DFT results

DFT (PBEsol) gives NiBe2 [P-3m1] a density of 5.03 g/cm³, an energy above competing phases of 39 meV/atom and a states at Fermi level of 0.29 per eV per atom.
r2SCAN+rVV10 predicts that ZrSnO3 [R-3] has a density of 4.97 g/cm³ and a cohesive energy of 6.30 eV/atom.
r2SCAN+rVV10 predicts that CuZn2AlTe4 [I-42m] has a density of 5.51 g/cm³, an energy above competing phases of 0 meV/atom and a cohesive energy of 3.12 eV/atom.
r2SCAN+rVV10 gives Sc2CHF [R-3m] a density of 3.42 g/cm³, an energy above competing phases of 16 meV/atom and a cohesive energy of 5.61 eV/atom.
r2SCAN+rVV10 gives CoGa2Se3 [P2_1/m] a density of 4.97 g/cm³, an energy above competing phases of 135 meV/atom and a cohesive energy of 3.64 eV/atom.
DFT (r2SCAN) gives Sc3MgSi [I4/mcm] a density of 2.88 g/cm³, an energy above competing phases of 125 meV/atom, a cohesive energy of 4.02 eV/atom and a states at Fermi level of 0.75 per eV per atom.
r2SCAN+rVV10 gives PbSnTe2 [R-3m] a density of 7.32 g/cm³, an energy above competing phases of 5 meV/atom and a cohesive energy of 3.28 eV/atom.
DFT (r2SCAN) predicts that Nb5Si2 [C2/m] has a density of 7.43 g/cm³, an energy above competing phases of 51 meV/atom, a cohesive energy of 6.44 eV/atom and a states at Fermi level of 0.68 per eV per atom.